crystal & symmetry & case & functional & result \\
\hline
cubic Rh$_{32}$Be$_{15}$Si$_{17}$ & Im$\bar{3}$m & - & r2SCAN & total magnetic moment per atom 0.0 μB per atom \\
orthorhombic BaCuSeS & Cmce & - & r2SCAN & ρ 5.55 g/cm³; E$_{hull}$ (compound itself excluded from the hull) 83 meV/atom; atomisation energy per atom 4.11 eV/atom \\
B₄Sb₃Zn & P1 & - & r2SCAN+rVV10 & ρ 5.71 g/cm³; E$_{hull}$ (compound itself excluded from the hull) 140 meV/atom; atomisation energy per atom 4.29 eV/atom; density of states at the Fermi level 0.28 per eV per atom \\
cubic NaBa$_{2}$IrO$_{6}$ & Fm$\bar{3}$m & - & r2SCAN & reaction energy for O$_{2}$ evolution 2.20 eV per molecule; first-step weight loss due to O$_{2}$ release 2.4 % \\
tetragonal CaFe$_{4}$N$_{4}$ & I4/m & - & r2SCAN & calculated minimum direct band gap 0.37 eV \\
Pd2TiIn & Fm-3m & double counting: fixed, bands: r2scan, kelvin: 600 & r2SCAN+DMFT at 600 K with a fixed double counting, paramagnetic & DMFT spectral gap in the paramagnetic state 0.0 eV; DFT+DMFT mass enhancement factor 1.21; DMFT Sommerfeld coefficient per mole of formula units 9.3 mJ/(mol K²); largest long-time local moment (z component, paramagnetic DMFT) 0.25 Bohr magnetons; max. local √⟨m_z²⟩ (DMFT) 1.58 Bohr magnetons \\
trigonal In$_{4}$WO$_{5}$ & P$\bar{3}$m1 & - & r2SCAN & total magnetic moment per atom 0.1 μB per atom \\
monoclinic InAlNbSe$_{5}$ & C2 & - & r2SCAN+rVV10 & mean atomic volume 26 Å^3/atom \\